PBEsol ΔSCF on r2SCAN+rVV10 geometries run on bare amorphous InGaZnO4, surface In atom (bonded to 4 O, and to O of the adsorbate; 1.1 Å below the adsorbate-free surface's top heavy atom) beside reacted HCOOH (split into CHO2 (on In and Zn) and H (on O)), coverage 0.86 per nm² (remark: its lab check passed, but had no case like this; one small patch, and a learned potential made the glass; other products may be lower) finished: In 3d5/2 BE shift from the substrate signal = 0.48 eV